Simulation summary

Crystal, System, Method, Remark, Result
"surface-fluorinated β-Ga2O3(010), 11.6 F nm⁻²", "ligand transfer F* + NbCl5 → Cl* + NbFCl4, which hands Cl to a top Ga atom (originally bonded to 3 F and 2 O), surface unit cell of 1.37 nm²", HSE06-D3(BJ)//r²SCAN+rVV10, "not checked against measurements; the ligand ends on another atom; the surface is metastable, as it has a lower form", "E_rxn, isolated reactants to isolated products -0.58 eV; ΔE_des of the gaseous product 0.95 eV"
bare Ru(0001) slab, "reaction Hf(OtBu)4 → Hf(OtBu)3* + OtBu* (Hf(OtBu)4 = tetrakis(tert-butoxo)hafnium) at a full inhibitor layer of pyridine (bound by pyridine → pyridine*; 2.5 per nm²), less one molecule per cell,, 1.57 nm² surface unit cell", optB88-vdW//r²SCAN+rVV10, not checked against measurements, E(adsorbed products) − E(separated reactants) -1.10 eV
amorphous-phase HfAl2O5, "reaction Al-O + HF → Al-F + H-O of one molecule with one Al-O bond, for cleavage of one 1.85 Å bond selected for a low transition-state energy, where the attacked Al has 5 O neighbors and the departing O has 3 Al neighbors, with angles of 95° and 125° to the bond at that O", PBE0-D3(BJ) on r²SCAN+rVV10 geometries, the same calculation in r2SCAN+rVV10 missed its lab check on reaction energies; a learned potential made the glass; other bonds change too; the search is unsure in glasses with a metal; the molecule falls apart with no barrier; the attacked bond doesn't fully break, overall reaction energy from the free gas molecule and guest-free glass to the product (negative if downhill) -0.69 eV
reaction Ti(N(CH3)2)2(NH3)Cl* → Ti(N(CH3)2)2(NH3)* + Cl* on N/Ti-terminated TiN(100), -, rev-vdW-DF2, this method puts whole depositions too far uphill, "reaction energy E_rxn, non-interacting separate adsorbates 0.75 eV"
surface reaction CHCHCHCHCCHC* + O* ⟶ CCHCHCHCCHC* + OH* on the Ni(111) slab, -, rev-vdW-DF2, not checked against measurements, "reaction energy E_rxn, non-interacting separate adsorbates 0.13 eV"
dissociation of adsorbed NiCl into adsorbed Ni and Cl on Si-terminated NiSi2(111), -, r²SCAN+rVV10//rev-vdW-DF2, this method puts whole depositions too far uphill, "reaction energy E_rxn, non-interacting separate adsorbates -0.27 eV"
reaction Ir(EtCp)(chd)* → Ir(cyclo[C(CHCH3)CHCHCHCH])(chd)* + H* on Ir(211), "chd: 1,3-cyclohexadiene", rev-vdW-DF2, this method puts whole depositions too far uphill, "reaction energy E_rxn, non-interacting separate adsorbates -1.17 eV"
the reaction cyclo[CH(SiCl3)CHCHCHCH]* → (Cp)* + SiCl3* on Si-terminated TaSi2(10-12), -, rev-vdW-DF2, not checked against measurements, "reaction energy E_rxn, non-interacting separate adsorbates -0.25 eV"
bare Mo(110) slab, "reaction AlEt3 → AlEt2* + Et* (AlEt3 = triethylaluminium) at a full inhibitor layer of aniline (bound by aniline → C6H6N* + ½ H2; 2.6 per nm²), less one molecule per cell,, 1.54 nm² surface unit cell", rev-vdW-DF2//r²SCAN+rVV10, not checked against measurements, E(adsorbed products) − E(separated reactants) -1.77 eV
"model SiOCH: methylated a-SiO2, 2.8 Si-CH3 nm⁻², 1.4 OH nm⁻²", "reaction [C4H9O3P]H* + Ru(EtCp)(dmpd) → [C4H9O3P]Ru(EtCp)* + Hdmpd (Ru(EtCp)(dmpd) = (2,4-dimethylpentadienyl)(ethylcyclopentadienyl)ruthenium) at a full inhibitor layer of butylphosphonic acid (bound by BuPO3H2 + OH* → PC4H10O3* + H2O; 0.7 per nm²), 1.45 nm² surface unit cell", r²SCAN+rVV10, not checked against measurements; one patch of a glass that a learned potential made; the slab may have a lower form, "E(adsorbed products) − E(separated reactants) -0.27 eV; ΔE, separated reactants → separated products 0.74 eV"
the reaction CH3O* → CH3* + O* on Si-terminated Mo3Si(110), -, optB88-vdW//rev-vdW-DF2, not checked against measurements, "reaction energy E_rxn, non-interacting separate adsorbates -0.72 eV"
the reaction RuF5* → RuF4* + F* on Ru/Si-terminated CsCl-type RuSi(110), -, rev-vdW-DF2, this method puts whole depositions too far uphill, "reaction energy E_rxn, non-interacting separate adsorbates -0.75 eV"